{"compound": "clean Ru(0001)", "system": "reaction Ru(tmm)(CO)3 → Ru(tmm)(CO)2* + CO* (Ru(tmm)(CO)3 = tricarbonyl(trimethylenemethane)ruthenium) at a full inhibitor layer of C6H6 (bound by C6H6 → C6H6*; 2.5 per nm²), surface cell area 1.57 nm², p = 10 Pa", "method": "transition-state theory on r²SCAN+rVV10", "remark": "not checked against measurements; from a constrained structure, not a true saddle; includes a rearrangement of the surface; the inhibitors move aside, over an unknown barrier; the top may be a constrained point on the way into the layer; with estimated vibrations", "log10 of the net rate per site in s⁻¹ at 150 °C, ignoring competing reactions": -14.0, "log10 of the net rate per site in s⁻¹ at 250 °C, ignoring competing reactions": -11.5, "log10 of the net rate per site in s⁻¹ at 350 °C, ignoring competing reactions": -9.8}
{"compound": "beta-Si3N4", "space_group": "P63/m, no. 176", "system": "interstitial hydrogen atom, spin state with total moment 0 μB for defect charge +1 and 1 μB for defect charge 0, metastable form of the defect at charge 0", "method": "DD-r²SCAN + one-dimensional multiphonon theory with HSE06 coupling", "remark": "one charge is never the lowest (negative U); from an extrapolated curve; other routes probably dominate; near or past the s-wave limit, so it only shows fast capture; such values missed their lab check badly, and real capture can be far faster", "direct non-radiative multiphonon capture cross-section for electrons at 300 K, defect initially in charge state +1 [cm²]": 3.6e-13}
{"compound": "Ni(tmeda)Cl2/purge/SiH2I2/purge thermal ALD cycle for NiSi on NiSi(111) (Ni/Si termination)", "system": "doses: 10 Pa for 2 s then 100 Pa for 10 s, with 5 s purges, tmeda: tetramethylethylenediamine", "method": "a mean-field microkinetic model on rev-vdW-DF2 (worse than guessing on published processes)", "remark": "this model missed its lab check; growth from the precursor alone may be false; the model has no sink for the precursor's carbon, so any that stays limits growth; no sign that the precursor is stable; some by-products' volatility is assumed; by-products leave only because the model's crowding weakens their binding; a dose's limit may be the assumed depth at some temperatures", "atomic layer deposition window, upper temperature (scanned 50–400 °C) [°C]": 200}
{"compound": "the reaction CH3NCCH2* + O* → CH2CNCH2* + OH* on Cu(111)", "method": "harmonic transition-state theory on rev-vdW-DF2", "remark": "this method missed its lab check on barriers", "log10 of the site-normalized forward rate constant in s⁻¹ at unit coverages, 200 °C": 6.9, "log10 of the site-normalized forward rate constant in s⁻¹ at unit coverages, 300 °C": 7.8, "log10 of the site-normalized forward rate constant in s⁻¹ at unit coverages, 400 °C": 8.5, "log10(k_rev/s⁻¹) at 300 °C, per site at unit coverages": 5.3}
{"compound": "aqueous conversion of [In(H2PO2)(H2O)5]²⁺ (octahedral, singlet, ligand bound by 1 O) to [In(H2PO2)(H2O)6]²⁺ (pentagonal bipyramidal, singlet, ligand bound by 1 O)", "system": "balanced by liquid water; ligand, in any protonation state: hypophosphite", "method": "LC-ωPBE-D3(BJ)/SMD//B3LYP-D4 with no outer waters", "remark": "not checked against measurements", "standard Gibbs energy change (ΔG°, 25 °C) [kJ mol⁻¹]": 30.8}
{"compound": "Ga1 N1", "system": "interstitial argon atom, in the lowest-lying minimum on its diffusion path", "method": "DFT-PBEsol", "remark": "not checked against measurements", "minimum principal component of the elastic dipole tensor for q = 0 (positive = expansive) [eV]": 16.9, "second-largest principal component of the elastic dipole tensor for charge state 0 (positive if the defect expands the lattice) [eV]": 16.9, "largest principal value of the elastic dipole tensor in charge state 0 (positive for lattice expansion) [eV]": 41.1}
{"compound": "bare Ru(0001) surface relative to amorphous Ta2O5 with 4.7 OH nm⁻²", "system": "initial uptake of bis(ethylcyclopentadienyl)ruthenium after the inhibitor 3-hexyne (100 Pa; a layer with a one-molecule gap in each cell wherever it stays), at 10 Pa precursor", "method": "transition-state theory on rev-vdW-DF2//r²SCAN+rVV10 (no better than guessing on published processes)", "remark": "this method missed its lab check on sticking probabilities; first steps on ideal surfaces, not a film's selectivity; one patch of a glass that a learned potential made; the slab has a lower form; this approach missed its lab check on selectivity; uptake on Ru(0001) is rough", "log10 of the relative uptake rate on Ru(0001) versus Ta2O5 at 150 °C": 3.8, "log10 of the relative uptake rate on Ru(0001) versus Ta2O5 at 250 °C": 2.9, "log10 of the relative uptake rate on Ru(0001) versus Ta2O5 at 350 °C": 2.6}
{"compound": "OH-terminated amorphous Al2O3 (7.2 OH nm⁻²)", "system": "reaction WCl5 → WCl4* + Cl*, cell footprint 1.11 nm²", "method": "r²SCAN+rVV10", "remark": "not checked against measurements; one patch of a glass that a learned potential made; other bonds change too; the product is barely a minimum; the slab has a lower form", "ΔE, separated reactants → adsorbed products [eV]": -1.82}